With transition-state theory on r2SCAN+rVV10, we obtain for the reaction [C6H6N]* + HfCpCl3 → Cl* + [C6H6N]Hf(C5H5)Cl2 (HfCpCl3 = trichloro(cyclopentadienyl)hafnium) at a full inhibitor layer of aniline (bound by aniline + OH* → C6H6N* + H2O; 4.2 per nm²), less one molecule per cell, on amorphous HfO₂ with 6.7×10¹⁴ OH/cm² (1.19 nm² cell, gas at 10 Pa) (remark: not checked against measurements; from a constrained structure, not a true saddle; one patch of a glass that a learned potential made; with estimated vibrations) a log10 of the net rate per site in s⁻¹ at 150 °C, ignoring competing reactions of -3.5, a log10 of the net rate per site in s⁻¹ at 250 °C, ignoring competing reactions of -3.2 and a log10 of the net rate per site in s⁻¹ at 350 °C, ignoring competing reactions of -3.0.
Calculations on the reaction O-H* + MoCl5 → O-MoCl4* + HCl at a full inhibitor layer of (dimethylamino)dimethyl(octyl)silane (bound by SiMe2(nOct)(NMe2) + H* → SiC10H23* + C2H7N; 2.8 per nm²), less one molecule per cell, on amorphous SiO2 with 4.1 OH per nm² (1.45 nm² cell, gas at 10 Pa) with transition-state theory on r2SCAN+rVV10 (remark: not checked against measurements; one patch of a glass that a learned potential made; the reference layer relaxed to a lower form; the slab has a lower form; with estimated vibrations) yield a log10 of the net rate per site in s⁻¹ at 250 °C, ignoring competing reactions of -1.1, a log10 of the net rate per site in s⁻¹ at 400 °C, ignoring competing reactions of -1.4 and a log10 of the net rate per site in s⁻¹ at 550 °C, ignoring competing reactions of -1.5.
With transition-state theory on r2SCAN+rVV10, we obtain for the reaction Ru(EtCp)2 → C14H17Ru* + H* (by C-H scission; Ru(EtCp)2 = bis(ethylcyclopentadienyl)ruthenium) at a full inhibitor layer of bis(dimethylamino)dimethylsilane (bound by SiMe2(NMe2)2 + H* → SiC4H12N* + C2H7N; 1.9 per nm²), less one molecule per cell, on disordered RuO2 layer on Ru(0001), with 3.8 OH per nm² (a model of ruthenium's native oxide) (1.57 nm² cell, gas at 10 Pa) (remark: not checked against measurements; an unconfirmed saddle; its electronic state is in doubt; one patch of a glass that a learned potential made; the product can fall back, so it assumes a further step that takes 1 s; with estimated vibrations) a log10 of the net rate per site in s⁻¹ at 150 °C, ignoring competing reactions of -15.3, a log10 of the net rate per site in s⁻¹ at 250 °C, ignoring competing reactions of -15.2 and a log10 of the net rate per site in s⁻¹ at 350 °C, ignoring competing reactions of -15.1.
Calculations on the reaction Hf(MeCp)2Me2 → Hf(MeCp)Me2* + MeCp* (Hf(MeCp)2Me2 = dimethylbis(methylcyclopentadienyl)hafnium) at a full inhibitor layer of aniline (bound by aniline → C6H6N* + ½ H2; 1.9 per nm²), less one molecule per cell, on bare Ru(0001) slab (1.57 nm² cell, gas at 10 Pa) with transition-state theory on rev-vdW-DF2//r2SCAN+rVV10 (remark: not checked against measurements; from a constrained structure, not a true saddle; other bonds change too; with estimated vibrations) yield a log10 of the first-order rate constant for reaction of the adsorbed species, in s⁻¹, at 250 °C of 10.3.
With r2SCAN+rVV10, we obtain for the reaction [C6H6N]* + Hf(MeCp)2Me2 → Me* + [C6H6N]Hf(MeCp)2Me (Hf(MeCp)2Me2 = dimethylbis(methylcyclopentadienyl)hafnium) at a full inhibitor layer of aniline (bound by aniline → C6H6N* + ½ H2; 5.4 per nm²) on bare Cu(111) (1.48 nm² cell) (remark: not checked against measurements; a surface atom is drawn up, over an unknown barrier) an adsorbed-product state energy with respect to the isolated reactants of 1.16 eV.
Calculations on the reaction C4H3S* + H2 → thiophene + H* at a full inhibitor layer of thiophene (bound by thiophene → C4H3S* + ½ H2; 3.9 per nm²) on bare TiN(100) (1.78 nm² cell) with RPBE//r2SCAN+rVV10 (remark: r2SCAN+rVV10 missed its lab check on layers' densities and losses) yield an Ea from the adsorbed state of 0.76 eV, a ΔETS (vs. separated reactants) of 0.76 eV and an adsorbed-product state energy with respect to the isolated reactants of 0.51 eV.
With transition-state theory on optB88-vdW//r2SCAN+rVV10, we obtain for the reaction MoO2(acac)* + H2 → MoHO2* + Hacac on hydroxylated monoclinic ZrO2(-111), with 4.5 bridging OH per nm², carrying the product of O-H* + MoO2(acac)2 → O-MoO2(acac)* + Hacac (1.33 nm² cell, gas at 10 Pa) (remark: not checked against measurements) a log10 of the net rate per site in s⁻¹ at 150 °C, ignoring competing reactions of -13.6, a log10 of the net rate per site in s⁻¹ at 250 °C, ignoring competing reactions of -10.5, a log10 of the net rate per site in s⁻¹ at 350 °C, ignoring competing reactions of -8.3 and a log10 of the net rate per site in s⁻¹ at 450 °C, ignoring competing reactions of -6.8.
With transition-state theory on HSE06-D3(BJ)//r2SCAN+rVV10, we obtain for the reaction Si-H* + HfCl4 → Si-Cl* + HfHCl3 on H–Si(110) (every top-layer Si singly H-terminated) (1.25 nm² cell, gas at 10 Pa) (remark: not checked against measurements) a log10[k_des(product) (s⁻¹)] at 250 °C of 12.4.